With HSE06, we obtain for a V4N3(100) slab [I4/mmm, no. 139] (6.1 Å film) a density of electronic states g(E) within roughly 0.2 eV on either side of the Fermi level of 0.485 states/eV per atom.

With HSE06, we obtain for a Sb atom occupying a Si lattice site (12-fold site) in C49 TiSi2 [Cmcm, no. 63] (1 in 36) a density of electronic states g(E) within roughly 0.4 eV on either side of the Fermi level of 0.231 states/eV per atom.

With r2SCAN, we obtain for the (11-20) surface of Y4CuZn2Ga [R-3m] (4.9 Å film) a mean nearest-neighbour distance of 2.887 Å, a film thickness (nucleus to nucleus) of 2.732 Å and a shortest interatomic contact of 2.750 Å.

With N12-SX, we obtain for the (100) surface of Cs2MgCl4 [I4/mmm] (12.6 Å film) (remark: doubtful: it includes the strain energy of another functional's geometry) a surface energy per unit area of 0.19 J m⁻².

Calculations on an Ag atom occupying a Rh lattice site in V6RhGa [Pm-3, no. 200] (1 in 4) with PBEsol yield a density of electronic states g(E) within roughly 0.4 eV on either side of the Fermi level of 1.179 states/eV per atom.

With PET-OMat-S (machine-learned potential), we obtain for the (110) surface of TiAu2Al [P4/mmm] (8.6 Å film) a surface energy per unit area of 1.08 J m⁻².

Calculations on ScAlGe [C2/m, no. 12] with PET-OMAD-S (machine-learned potential) (remark: without LO-TO splitting) yield a highest phonon wavenumber at q = 0 (without LO–TO splitting) of 320 1/cm.

With r2SCAN, we obtain for a Pd atom occupying a Mo lattice site in Mo2Ga2C [P6_3/mmc, no. 194] (1 in 16) a cell parameter a of 3.040 Å, a unit-cell edge length c of 18.04 Å, a mean dopant–neighbour distance over the 3 closest atoms of 2.420 Å and a relative change in mean atomic volume of 0.153 %.

With r2SCAN, we obtain for a CrIrGa2(110) slab [Fm-3m, no. 225] (8.5 Å film) (remark: doubtful: it includes the strain energy of another functional's geometry) a surface energy per unit area of 1.11 J m⁻².

Calculations on a Ni atom occupying a Mg lattice site in alpha-Mg3N2 (1 in 24) with PBEsol+DMFT yield a max. long-lived d moment (PM state) of 1.854 μ_B and a maximum short-time (τ = 0) d-shell moment of 1.903 μ_B.

Calculations on Ir4P5N3 [P1] with AM05 (remark: doubtful: the gap is so narrow that the bands may be inverted) yield a harmonic mean of the directional hole effective masses of 0.274 mₑ.

With PBEsol, we obtain for an In atom occupying an Al lattice site (site 1 of 4) in AgAl7 [R-3m, no. 166] (1 in 28) a density of electronic states g(E) within roughly 0.4 eV on either side of the Fermi level of 0.364 states/eV per atom.

With r2SCAN, we obtain for TiMn2Pt3 [Cmmm, no. 65] (remark: not the ground state; doubtful) a polycrystalline P-wave velocity of 4.555 km s⁻¹, a transverse sound velocity v_t of the polycrystalline aggregate of 2.382 km s⁻¹ and an elastic Debye temperature θ_D of 321.3 K.

Calculations on BaAu2Ga2 [P4/nmm, no. 129] with PBEsol yield a density of electronic states g(E) within roughly 0.4 eV on either side of the Fermi level of 0.544 states/eV per atom.

With PBEsol, we obtain for Ba4PI5 [C2/m, no. 12] a lowest zone-centre optic mode frequency (negative when imaginary) of 16.35 1/cm.

Calculations on a CaPt2GaSi(100) slab [P4/nmm, no. 129] (6.2 Å film) with r2SCAN yield a density of electronic states g(E) within roughly 0.2 eV on either side of the Fermi level of 0.396 states/eV per atom.

Calculations on a neutral Mg-on-Pd antisite defect in MgPtPdAg [Pmmm, no. 47] (32-atom cell, from the pure elements) with r2SCAN yield a formation energy of -0.59 eV.

With HSE06, we obtain for Ti3CAsN [P-3m1, no. 164] a density of electronic states g(E) within roughly 0.4 eV on either side of the Fermi level of 0.269 states/eV per atom.

Calculations on a Co3Pt3Ni(11-20) slab [R3m, no. 160] (6.6 Å film) with PBEsol yield a density of electronic states g(E) within roughly 0.2 eV on either side of the Fermi level of 1.276 states/eV per atom, a spin polarization P close to the Fermi level of -51.79 % and a largest local spin magnetic moment μ_spin of 2.077 μ_B.

With r²SCAN+D3(BJ), we obtain for a neutral Mg vacancy (next to 3 S and 1 Te) in Mg2STe [R3m] (64-atom cell, from the pure elements) a formation energy of 4.72 eV.

With r2SCAN, we obtain for a neutral Cl vacancy in Rb2ZrClBr5 [I4mm] (36-atom cell) a mean radial shift ⟨Δr⟩ of the defect's first neighbours (negative if inward) of 0.313 Å and a largest displacement magnitude among host-lattice atoms of 0.313 Å.

Calculations on AgGeSiP3 [P1] with PBEsol yield a density of electronic states g(E) within roughly 0.4 eV on either side of the Fermi level of 0.148 states/eV per atom, a modulus of rigidity (Hill average) of 35.61 GPa, an aggregate Young's modulus Y (VRH) of 93.91 GPa, a ν_H of 0.319, a polycrystalline P-wave velocity of 5.639 km s⁻¹ and a transverse sound velocity v_t of the polycrystalline aggregate of 2.910 km s⁻¹.

Calculations on a Pb atom occupying an In lattice site in In2MnZr2S6 [C2/m, no. 12] (1 in 6) with HSE06 (remark: not the ground state) yield a calculated width of the largest electronic gap close to E_F of 0.916 eV, a calculated highest occupied to lowest unoccupied eigenvalue gap of 0.000 eV, a total spin moment m_s of the cell of 14 μ_B and a largest local spin magnetic moment μ_spin of 4.520 μ_B.

Calculations on the (001) surface of TaRh2 [Pnma] (16.5 Å film) with HSE06 yield a calculated electronic band gap of 0.00 eV.

With r2SCAN, we obtain for a Cd atom occupying an Al lattice site (7-fold site) in LaAl3Ge2 [P6_3/mmc, no. 194] (1 in 18) a substitution energy E_sub of 0.41 eV.

Calculations on a NbTi2C3(11-20) slab [P-3m1, no. 164] (9.2 Å film) with LDA yield a work function Φ of 3.86 eV.

Calculations on Mg3RhCu2 [P4/mmm, no. 123] with PBEsol yield a formation energy per atom of -0.19 eV atom⁻¹.

Calculations on a monoclinic ZnMoO4(001) slab (9.7 Å film) with r2SCAN yield an IP of 8.05 eV.

Calculations on a Pt atom occupying a Pd lattice site in Pd2Cu2Sn [C2/m, no. 12] (1 in 12) with SevenNet-l3i5 (machine-learned potential) yield a substitution energy E_sub of 0.05 eV.

Calculations on TiWSi4 [C2/m] with LDA (remark: doubtful: it includes the strain energy of another functional's geometry) yield a formation energy per atom of -0.32 eV atom⁻¹.

Calculations on Mg2Cd2SeTe3 [R3m, no. 160] with r²SCAN+rVV10 yield a calculated width of the largest electronic gap close to E_F of 1.626 eV and a calculated highest occupied to lowest unoccupied eigenvalue gap of 1.626 eV.

With HSE06+D3(BJ), we obtain for a Bi atom occupying a Te lattice site (next to 1 Mo and 2 Nb) in NbMo3Se6Te2 [P1, no. 1] (1 in 4) (remark: doubtful: it includes the strain energy of another functional's geometry) a substitution energy E_sub of 0.76 eV.